Simulation summary

Within r²SCAN, orthorhombic Sc2Si2B in Cmmm is found to have a formation energy per atom of -0.6 eV/atom.
orthorhombic Li2MnSe2 in Ibam was studied in r²SCAN+rVV10, where its formation energy per atom equals -1.2 eV/atom.